Relaxed structures from a DFT study of Te on Si's site near the interface of pseudomorphic Si0.75Ge0.25 on Si(001)

They can include metastable forms and reference structures, such as a clean host or a free molecule. Learned potentials proposed many of the starting structures, and made any amorphous part.

A periodic cell (Ge30Si209Te), relaxed in r2SCAN:
240
Lattice="12.174 0 0 0 12.174 0 0 0 32.9198" pbc="T T T"
Si 7.903 0.594 0.688
Si 11.553 1.851 0.696
Si 3.028 3.031 0.71
Si 6.667 4.277 0.69
Ge 10.332 5.468 0.714
Si 1.819 6.682 0.708
Si 5.459 7.921 0.704
Ge 9.112 9.129 0.713
Ge 0.616 10.309 0.692
Si 4.256 11.563 0.711
Si 6.085 6.098 2.049
Ge 12.168 0.022 2.089
Si 3.644 1.212 2.075
Ge 7.288 2.432 2.084
Si 10.95 3.628 2.107
Si 2.389 4.846 2.06
Si 9.728 7.298 2.114
Si 1.212 8.477 2.102
Si 4.836 9.733 2.077
Si 8.457 10.97 2.083
Ge 4.229 5.491 3.434
Si 7.884 6.698 3.43
Si 6.646 10.347 3.445
Si 1.849 0.607 3.459
Si 5.447 1.786 3.464
Si 9.138 3.023 3.472
Si 0.585 4.269 3.458
Si 11.559 7.882 3.461
Si 3.02 9.131 3.457
Ge 10.284 11.564 3.495
Ge 8.498 4.867 4.848
Si 3.58 7.312 4.831
Si 7.249 8.506 4.768
Si 10.945 9.692 4.808
Si 2.45 10.97 4.812
Si 6.063 12.157 4.836
Si 9.684 1.238 4.891
Ge 1.189 2.425 4.861
Ge 4.84 3.619 4.871
Si 12.152 6.071 4.85
Si 7.846 0.64 6.225
Si 10.348 5.458 6.234
Si 1.797 6.67 6.22
Ge 5.438 7.882 6.196
Ge 9.086 9.075 6.158
Ge 0.6 10.344 6.185
Si 4.242 11.589 6.205
Si 11.509 1.812 6.25
Si 3.005 3.036 6.279
Si 6.669 4.248 6.26
Si 3.643 1.208 7.606
Si 7.242 2.438 7.631
Si 10.927 3.638 7.61
Si 2.393 4.861 7.62
Si 6.028 6.052 7.612
Si 9.662 7.255 7.57
Si 1.194 8.497 7.566
Ge 4.839 9.757 7.625
Ge 8.501 10.956 7.582
Si 12.136 12.162 7.594
Si 1.81 0.554 8.914
Si 7.85 6.664 8.938
Ge 11.493 7.95 8.916
Si 5.414 1.871 9.027
Si 9.091 3.022 8.963
Si 0.57 4.246 8.984
Si 4.22 5.427 8.994
Ge 2.972 9.084 9.049
Si 6.684 10.362 8.993
Si 10.341 11.544 8.978
Si 9.675 1.172 10.303
Si 1.206 2.35 10.254
Si 8.406 4.841 10.286
Si 12.102 6.121 10.275
Ge 6.093 0.031 10.384
Ge 7.284 8.511 10.363
Si 10.933 9.756 10.39
Si 2.362 10.965 10.372
Si 4.758 3.664 10.452
Ge 3.592 7.178 10.481
Ge 11.549 1.709 11.63
Ge 10.231 5.541 11.619
Si 6.668 4.255 11.747
Si 7.943 0.63 11.778
Si 2.858 3.021 11.763
Si 1.64 6.594 11.793
Si 5.485 7.865 11.796
Si 9.123 9.158 11.767
Si 0.596 10.321 11.763
Ge 4.202 11.586 11.767
Ge 11.173 3.728 12.907
Si 1.364 4.509 12.879
Si 7.456 2.506 13.117
Si 6.284 6.12 13.125
Si 9.744 7.346 13.115
Si 1.247 8.501 13.124
Si 8.55 10.981 13.146
Si 0.02 12.134 13.138
Si 3.622 1.27 13.153
Ge 4.898 9.719 13.182
Si 1.841 0.577 14.516
Ge 5.569 1.838 14.493
Si 9.337 3.15 14.469
Te 4.108 5.421 14.504
Si 8.013 6.732 14.548
Ge 11.576 7.961 14.51
Si 3.034 9.127 14.541
Si 6.757 10.364 14.546
Si 10.381 11.565 14.517
Si 1.493 4.532 15.156
Ge 9.778 1.26 15.884
Si 8.61 4.891 15.886
Si 7.358 8.542 15.907
Si 10.97 9.784 15.929
Si 2.445 10.955 15.909
Si 6.12 12.158 15.921
Ge 1.265 2.351 15.995
Ge 0.013 6.146 16.004
Si 3.647 7.443 16.048
Si 4.974 3.547 16.052
Si 7.927 0.624 17.281
Si 6.804 4.28 17.293
Si 10.345 5.485 17.345
Si 5.554 7.948 17.305
Si 9.163 9.148 17.294
Si 0.629 10.368 17.293
Si 4.282 11.567 17.273
Si 11.573 1.821 17.354
Si 3.105 3.004 17.369
Si 1.851 6.751 17.389
Si 0.031 -0.001 18.683
Si 3.729 1.189 18.708
Si 7.354 2.44 18.665
Si 10.988 3.664 18.687
Si 2.48 4.875 18.67
Si 6.136 6.098 18.652
Si 9.764 7.33 18.674
Si 1.258 8.589 18.713
Si 4.906 9.766 18.662
Si 8.555 10.978 18.651
Si 1.867 0.611 20.034
Si 5.542 1.826 20.048
Si 9.167 3.046 20.039
Si 0.651 4.274 20.032
Si 4.305 5.486 20.02
Si 7.943 6.718 20.032
Si 11.594 7.934 20.034
Si 3.091 9.171 20.049
Si 6.732 10.372 20.022
Si 10.375 11.566 20.032
Si 6.136 0.008 21.406
Si 9.77 1.218 21.394
Si 1.25 2.441 21.384
Si 4.905 3.66 21.384
Si 8.546 4.88 21.384
Si 0.028 6.1 21.383
Si 3.685 7.317 21.378
Si 7.323 8.541 21.387
Si 10.973 9.746 21.399
Si 2.472 10.978 21.412
Si 11.596 1.831 22.745
Si 3.073 3.054 22.741
Si 6.723 4.27 22.747
Si 10.374 5.486 22.741
Si 1.855 6.707 22.738
Si 5.5 7.927 22.746
Si 0.632 10.355 22.749
Si 7.952 0.61 22.764
Si 9.148 9.137 22.754
Si 4.297 11.587 22.759
Si 0.021 0.006 24.108
Si 3.676 1.234 24.111
Si 7.327 2.441 24.107
Si 10.977 3.658 24.101
Si 2.455 4.878 24.098
Si 6.107 6.096 24.103
Si 9.756 7.306 24.105
Si 1.236 8.527 24.104
Si 4.888 9.749 24.108
Si 8.545 10.958 24.12
Si 1.845 0.619 25.464
Si 5.499 1.836 25.467
Si 9.15 3.048 25.463
Si 0.627 4.269 25.459
Si 4.277 5.485 25.459
Si 7.93 6.698 25.464
Si 11.581 7.916 25.461
Si 3.059 9.139 25.462
Si 6.711 10.352 25.469
Si 10.37 11.57 25.472
Si 6.094 0.004 26.823
Si 9.75 1.222 26.826
Si 1.228 2.442 26.821
Si 4.881 3.659 26.821
Si 8.53 4.869 26.823
Si 0.009 6.089 26.821
Si 3.661 7.309 26.816
Si 7.317 8.522 26.823
Si 10.97 9.739 26.825
Si 2.445 10.963 26.821
Si 7.918 0.611 28.18
Si 11.575 1.833 28.182
Si 3.053 3.049 28.178
Si 6.701 4.261 28.182
Si 10.354 5.477 28.179
Si 1.835 6.701 28.176
Si 5.486 7.912 28.174
Si 9.139 9.133 28.182
Si 0.62 10.351 28.18
Si 4.266 11.57 28.182
Si 0.004 0.002 29.536
Si 3.652 1.222 29.54
Si 7.299 2.431 29.541
Si 10.957 3.654 29.546
Si 2.437 4.874 29.535
Si 6.081 6.085 29.536
Si 9.736 7.3 29.535
Si 1.223 8.524 29.537
Si 4.873 9.735 29.53
Si 8.522 10.959 29.539
Si 1.825 0.611 30.898
Si 5.472 1.825 30.905
Si 9.123 3.037 30.897
Si 0.614 4.265 30.897
Si 4.255 5.479 30.902
Si 7.902 6.694 30.89
Si 11.563 7.907 30.884
Si 3.052 9.125 30.894
Si 6.69 10.348 30.892
Si 10.349 11.573 30.892
Si 8.486 4.86 32.242
Si 0.01 6.094 32.25
Si 7.268 8.512 32.244
Si 10.945 9.732 32.224
Si 2.461 10.959 32.242
Si 9.734 1.216 32.264
Si 1.211 2.436 32.259
Si 4.847 3.65 32.264
Si 3.641 7.301 32.267
Si 6.078 12.167 32.259

A periodic cell (Ge30Si209Te), relaxed in r2SCAN:
240
Lattice="12.174 0 0 0 12.174 0 0 0 32.9198" pbc="T T T"
Si 7.916 0.597 0.685
Si 11.564 1.853 0.69
Si 3.04 3.031 0.709
Si 6.682 4.285 0.688
Ge 10.345 5.474 0.711
Si 1.831 6.683 0.707
Si 5.471 7.924 0.704
Ge 9.123 9.133 0.711
Ge 0.63 10.308 0.688
Si 4.271 11.563 0.711
Ge 0.015 0.024 2.081
Si 3.663 1.213 2.074
Ge 7.312 2.442 2.077
Si 10.971 3.633 2.1
Si 2.409 4.849 2.058
Si 6.106 6.106 2.051
Si 9.751 7.306 2.114
Si 1.232 8.478 2.103
Si 4.857 9.737 2.082
Si 8.474 10.976 2.082
Ge 4.251 5.494 3.433
Si 7.912 6.708 3.431
Si 1.868 0.606 3.456
Si 5.473 1.795 3.453
Si 9.165 3.029 3.467
Si 0.606 4.272 3.453
Si 11.581 7.89 3.466
Si 3.041 9.133 3.459
Si 6.671 10.351 3.452
Ge 10.309 11.566 3.486
Si 6.091 0.001 4.83
Ge 8.533 4.875 4.843
Si 0.005 6.074 4.846
Si 3.612 7.316 4.833
Si 7.293 8.515 4.779
Si 10.972 9.705 4.813
Si 2.466 10.971 4.814
Si 9.726 1.243 4.878
Ge 1.217 2.429 4.854
Ge 4.873 3.623 4.867
Si 7.895 0.641 6.206
Si 10.383 5.462 6.238
Si 1.823 6.679 6.214
Ge 5.48 7.882 6.194
Ge 9.133 9.08 6.185
Ge 0.618 10.358 6.206
Si 4.262 11.612 6.187
Si 11.545 1.818 6.25
Si 3.035 3.044 6.271
Si 6.709 4.249 6.252
Si -0.001 0.015 7.622
Si 3.659 1.218 7.603
Si 7.311 2.435 7.604
Si 10.971 3.642 7.612
Si 2.43 4.872 7.607
Si 6.083 6.051 7.611
Si 9.716 7.249 7.597
Si 1.206 8.493 7.568
Ge 4.882 9.783 7.583
Ge 8.544 10.979 7.593
Si 1.834 0.61 8.96
Si 5.482 1.845 8.96
Si 9.145 3.019 8.966
Si 0.618 4.26 8.982
Si 4.263 5.442 8.969
Si 7.905 6.648 8.959
Ge 11.544 7.917 8.979
Ge 3.003 9.145 8.981
Si 6.713 10.365 8.971
Si 10.377 11.57 9.009
Si 1.24 2.43 10.325
Si 8.513 4.834 10.317
Ge 7.33 8.52 10.343
Ge 6.119 0.024 10.366
Si 9.734 1.208 10.351
Si 4.87 3.639 10.355
Si 0.009 6.073 10.352
Ge 3.661 7.268 10.386
Si 10.951 9.758 10.398
Si 2.376 10.979 10.364
Ge 11.59 1.79 11.735
Si 3.045 3.005 11.708
Si 6.723 4.21 11.695
Ge 10.322 5.506 11.728
Si 1.784 6.71 11.74
Si 5.504 7.912 11.746
Si 7.955 0.62 11.773
Si 9.137 9.162 11.77
Si 0.605 10.343 11.758
Ge 4.221 11.571 11.751
Si 2.212 4.78 12.96
Si 6.344 6.12 12.961
Si 3.596 1.226 13.139
Si 7.328 2.441 13.117
Si 9.713 7.343 13.13
Si 1.239 8.53 13.117
Si 8.533 10.968 13.147
Ge 10.934 3.646 13.164
Ge 4.89 9.713 13.18
Si 0.004 12.133 13.156
Si 1.813 0.58 14.514
Ge 5.484 1.784 14.497
Si 9.08 3.063 14.541
Si 0.6 4.246 14.541
Te 4.258 5.498 14.514
Si 7.952 6.712 14.545
Ge 11.562 7.955 14.511
Si 3.007 9.153 14.536
Si 6.743 10.351 14.547
Si 10.351 11.555 14.518
Ge 9.716 1.218 15.913
Ge 1.219 2.415 15.923
Si 8.521 4.881 15.913
Ge 0.008 6.081 15.933
Si 7.317 8.524 15.91
Si 10.941 9.775 15.928
Si 2.421 10.963 15.912
Si 6.09 12.135 15.931
Si 4.946 3.477 16.084
Si 3.564 7.536 16.119
Si 7.881 0.596 17.31
Si 11.55 1.829 17.323
Si 3.037 3.037 17.342
Si 6.74 4.282 17.325
Si 10.322 5.47 17.309
Si 5.516 7.951 17.319
Si 9.129 9.133 17.288
Si 0.6 10.361 17.284
Si 4.249 11.559 17.277
Si 1.802 6.707 17.37
Si 12.169 -0.001 18.665
Si 3.655 1.2 18.669
Si 7.311 2.431 18.671
Si 10.949 3.656 18.671
Si 2.438 4.872 18.687
Si 6.086 6.101 18.666
Si 9.731 7.311 18.657
Si 1.194 8.551 18.681
Si 4.869 9.76 18.669
Si 8.512 10.951 18.663
Si 1.82 0.607 20.03
Si 5.478 1.831 20.026
Si 9.132 3.04 20.039
Si 0.6 4.265 20.032
Si 4.266 5.487 20.034
Si 7.913 6.706 20.026
Si 11.546 7.924 20.035
Si 3.039 9.138 20.023
Si 6.695 10.359 20.038
Si 10.34 11.564 20.023
Si 6.09 0.011 21.392
Si 9.741 1.213 21.39
Si 1.214 2.436 21.385
Si 4.87 3.656 21.388
Si 8.518 4.875 21.383
Si 12.168 6.095 21.385
Si 3.647 7.314 21.387
Si 7.298 8.527 21.39
Si 10.94 9.745 21.393
Si 2.432 10.958 21.39
Si 7.914 0.614 22.749
Si 11.566 1.825 22.745
Si 3.04 3.049 22.741
Si 6.696 4.264 22.744
Si 10.344 5.482 22.742
Si 1.822 6.701 22.742
Si 5.474 7.917 22.745
Si 0.602 10.349 22.742
Si 4.26 11.572 22.743
Si 9.12 9.136 22.751
Si -0.001 0.001 24.105
Si 3.65 1.223 24.101
Si 7.306 2.439 24.106
Si 10.954 3.655 24.102
Si 2.43 4.874 24.1
Si 6.085 6.09 24.102
Si 9.736 7.307 24.104
Si 1.212 8.525 24.103
Si 4.867 9.745 24.101
Si 8.516 10.962 24.111
Si 1.825 0.613 25.461
Si 5.477 1.829 25.459
Si 9.131 3.046 25.464
Si 0.606 4.264 25.461
Si 4.258 5.48 25.458
Si 7.912 6.696 25.462
Si 11.562 7.915 25.463
Si 3.041 9.135 25.458
Si 6.69 10.351 25.465
Si 10.346 11.569 25.465
Si 6.082 0.003 26.821
Si 9.739 1.22 26.823
Si 1.217 2.439 26.819
Si 4.868 3.654 26.816
Si 8.519 4.869 26.82
Si 12.171 6.088 26.821
Si 3.65 7.307 26.814
Si 7.304 8.523 26.818
Si 10.956 9.741 26.82
Si 2.435 10.961 26.818
Si 7.909 0.609 28.177
Si 11.567 1.831 28.18
Si 3.045 3.047 28.176
Si 6.692 4.259 28.177
Si 10.345 5.476 28.178
Si 1.827 6.699 28.174
Si 5.478 7.911 28.171
Si 9.13 9.133 28.178
Si 0.61 10.351 28.175
Si 4.258 11.568 28.18
Si 0.005 0.003 29.534
Si 3.651 1.222 29.539
Si 7.298 2.432 29.538
Si 10.956 3.654 29.544
Si 2.437 4.874 29.533
Si 6.079 6.085 29.533
Si 9.734 7.302 29.532
Si 1.221 8.526 29.534
Si 4.872 9.736 29.528
Si 8.521 10.96 29.537
Si 1.828 0.61 30.898
Si 5.475 1.827 30.904
Si 9.124 3.039 30.895
Si 0.616 4.265 30.895
Si 4.257 5.48 30.901
Si 7.903 6.696 30.887
Si 11.564 7.909 30.881
Si 3.054 9.126 30.892
Si 6.692 10.349 30.891
Si 10.352 11.573 30.889
Si 8.496 4.865 32.238
Si 0.02 6.097 32.246
Si 7.276 8.514 32.243
Si 10.954 9.735 32.221
Si 2.473 10.96 32.241
Si 9.743 1.218 32.259
Si 1.22 2.438 32.255
Si 4.858 3.653 32.264
Si 3.65 7.304 32.267
Si 6.087 12.17 32.258

A periodic cell (Ge30Si209Te, charge +1, net moment 1 μB), relaxed in r2SCAN:
240
Lattice="12.174 0 0 0 12.174 0 0 0 32.9198" pbc="T T T"
Si 7.915 0.598 0.686
Si 11.564 1.854 0.691
Si 3.039 3.032 0.709
Si 6.681 4.286 0.688
Ge 10.344 5.475 0.711
Si 1.83 6.684 0.707
Si 5.47 7.925 0.705
Ge 9.122 9.134 0.712
Ge 0.629 10.309 0.689
Si 4.27 11.564 0.712
Ge 0.014 0.025 2.082
Si 3.661 1.215 2.075
Ge 7.311 2.443 2.078
Si 10.97 3.634 2.1
Si 2.408 4.85 2.058
Si 6.106 6.108 2.052
Si 9.751 7.308 2.114
Si 1.231 8.48 2.103
Si 4.857 9.738 2.082
Si 8.474 10.977 2.082
Ge 4.25 5.495 3.432
Si 7.912 6.709 3.431
Si 1.866 0.608 3.458
Si 5.471 1.797 3.454
Si 9.164 3.03 3.467
Si 0.605 4.273 3.453
Si 11.581 7.892 3.467
Si 3.041 9.134 3.459
Si 6.671 10.353 3.452
Ge 10.309 11.567 3.487
Si 6.09 0.002 4.83
Ge 8.533 4.877 4.843
Si 0.005 6.076 4.846
Si 3.612 7.317 4.832
Si 7.294 8.517 4.779
Si 10.973 9.707 4.815
Si 2.466 10.972 4.815
Si 9.725 1.244 4.879
Ge 1.215 2.431 4.855
Ge 4.872 3.625 4.866
Si 7.892 0.642 6.207
Si 10.383 5.463 6.237
Si 1.823 6.681 6.213
Ge 5.48 7.883 6.192
Ge 9.133 9.082 6.185
Ge 0.619 10.361 6.206
Si 4.262 11.613 6.188
Si 11.542 1.82 6.252
Si 3.034 3.045 6.27
Si 6.709 4.25 6.25
Si 12.172 0.018 7.622
Si 3.658 1.22 7.604
Si 7.309 2.437 7.605
Si 10.967 3.645 7.614
Si 2.429 4.873 7.606
Si 6.083 6.053 7.608
Si 9.718 7.25 7.596
Si 1.207 8.496 7.568
Ge 4.883 9.784 7.583
Ge 8.544 10.979 7.593
Si 1.833 0.612 8.963
Si 5.481 1.846 8.961
Si 9.141 3.02 8.969
Si 0.616 4.262 8.982
Si 4.263 5.443 8.966
Si 7.905 6.649 8.957
Ge 11.545 7.921 8.978
Ge 3.005 9.147 8.98
Si 6.714 10.366 8.973
Si 10.377 11.572 9.009
Si 1.238 2.432 10.325
Si 8.512 4.838 10.319
Ge 7.333 8.52 10.342
Ge 6.12 0.025 10.365
Si 9.734 1.208 10.353
Si 4.869 3.643 10.353
Si 0.008 6.076 10.351
Ge 3.662 7.267 10.38
Si 10.953 9.76 10.398
Si 2.377 10.981 10.363
Ge 11.589 1.789 11.734
Si 3.047 3.005 11.707
Si 6.719 4.213 11.698
Ge 10.323 5.507 11.727
Si 1.786 6.712 11.74
Si 5.5 7.917 11.744
Ge 4.223 11.574 11.747
Si 7.954 0.621 11.774
Si 9.139 9.164 11.769
Si 0.606 10.345 11.758
Si 2.218 4.784 12.969
Si 6.332 6.127 12.973
Si 3.599 1.226 13.142
Si 7.331 2.443 13.12
Si 9.717 7.344 13.128
Si 1.235 8.531 13.12
Si 8.535 10.97 13.148
Ge 10.934 3.646 13.161
Ge 4.892 9.719 13.18
Si 0.004 12.133 13.157
Si 1.814 0.579 14.515
Ge 5.487 1.781 14.498
Si 9.086 3.061 14.542
Si 0.597 4.245 14.544
Te 4.26 5.49 14.52
Si 7.956 6.714 14.548
Ge 11.56 7.957 14.513
Si 3.009 9.155 14.533
Si 6.743 10.354 14.547
Si 10.353 11.556 14.519
Ge 9.719 1.216 15.915
Ge 1.22 2.412 15.923
Si 8.525 4.88 15.911
Ge 0.007 6.084 15.931
Si 7.321 8.529 15.909
Si 10.943 9.777 15.929
Si 2.422 10.964 15.914
Si 6.093 12.134 15.935
Si 4.945 3.476 16.082
Si 3.576 7.526 16.103
Si 7.884 0.595 17.312
Si 11.551 1.828 17.326
Si 3.036 3.034 17.345
Si 6.743 4.282 17.327
Si 10.325 5.469 17.31
Si 5.522 7.948 17.319
Si 9.132 9.134 17.29
Si 0.601 10.361 17.285
Si 4.251 11.557 17.279
Si 1.808 6.703 17.366
Si 12.17 -0.001 18.667
Si 3.658 1.197 18.674
Si 7.312 2.428 18.674
Si 10.95 3.655 18.672
Si 2.442 4.872 18.691
Si 6.087 6.099 18.671
Si 9.735 7.31 18.657
Si 1.199 8.551 18.68
Si 4.87 9.759 18.673
Si 8.515 10.95 18.665
Si 1.821 0.605 20.03
Si 5.479 1.83 20.029
Si 9.133 3.04 20.038
Si 0.602 4.264 20.032
Si 4.268 5.485 20.039
Si 7.916 6.705 20.027
Si 11.551 7.921 20.032
Si 3.041 9.137 20.027
Si 6.697 10.357 20.037
Si 10.342 11.563 20.024
Si 6.091 0.008 21.393
Si 9.741 1.212 21.39
Si 1.216 2.436 21.386
Si 4.871 3.654 21.391
Si 8.519 4.874 21.385
Si 12.171 6.094 21.386
Si 3.649 7.313 21.389
Si 7.3 8.526 21.39
Si 10.945 9.744 21.392
Si 2.434 10.958 21.392
Si 11.566 1.826 22.745
Si 3.041 3.048 22.744
Si 6.697 4.264 22.747
Si 10.346 5.481 22.743
Si 1.823 6.7 22.745
Si 5.476 7.917 22.747
Si 0.604 10.349 22.745
Si 4.261 11.571 22.746
Si 7.915 0.612 22.751
Si 9.124 9.134 22.751
Si -0.001 0.001 24.105
Si 3.65 1.222 24.103
Si 7.306 2.438 24.107
Si 10.955 3.654 24.102
Si 2.432 4.873 24.102
Si 6.085 6.089 24.104
Si 9.737 7.306 24.104
Si 1.214 8.525 24.105
Si 4.868 9.744 24.104
Si 8.518 10.96 24.111
Si 1.825 0.613 25.462
Si 5.477 1.828 25.461
Si 9.131 3.045 25.464
Si 0.607 4.264 25.461
Si 4.259 5.48 25.46
Si 7.913 6.696 25.462
Si 11.562 7.915 25.464
Si 3.041 9.135 25.46
Si 6.692 10.35 25.465
Si 10.347 11.568 25.466
Si 6.083 0.002 26.821
Si 9.739 1.22 26.825
Si 1.216 2.439 26.821
Si 4.868 3.653 26.818
Si 8.519 4.869 26.822
Si 12.171 6.089 26.822
Si 3.65 7.307 26.815
Si 7.305 8.522 26.82
Si 10.956 9.741 26.822
Si 2.435 10.961 26.819
Si 7.909 0.61 28.178
Si 11.567 1.831 28.181
Si 3.045 3.047 28.177
Si 6.692 4.259 28.179
Si 10.345 5.476 28.179
Si 1.827 6.7 28.176
Si 5.478 7.911 28.172
Si 9.13 9.133 28.179
Si 0.61 10.35 28.176
Si 4.258 11.568 28.181
Si 0.004 0.003 29.535
Si 3.651 1.222 29.54
Si 7.298 2.433 29.539
Si 10.956 3.655 29.545
Si 2.436 4.874 29.534
Si 6.079 6.085 29.534
Si 9.733 7.302 29.533
Si 1.221 8.526 29.535
Si 4.872 9.736 29.529
Si 8.521 10.96 29.538
Si 1.827 0.61 30.898
Si 5.474 1.827 30.905
Si 9.124 3.04 30.896
Si 0.616 4.265 30.895
Si 4.256 5.48 30.901
Si 7.902 6.697 30.887
Si 11.564 7.909 30.882
Si 3.054 9.126 30.892
Si 6.691 10.349 30.892
Si 10.351 11.573 30.89
Si 8.495 4.866 32.239
Si 0.019 6.098 32.247
Si 7.276 8.515 32.243
Si 10.954 9.736 32.222
Si 2.473 10.961 32.241
Si 9.742 1.218 32.26
Si 1.22 2.438 32.256
Si 4.857 3.654 32.265
Si 3.65 7.304 32.267
Si 6.087 12.171 32.259
